DFT results

Ta2AlC (P6_3/mmc), K atom occupying a Ta lattice site by DFT (r2SCAN) -> magnetic moment of K 0 μB, relaxation volume 13.4 Å³, shortest K-C distance 2.53 Å, shortest K-Al distance 2.81 Å, shortest K-Ta distance 3.15 Å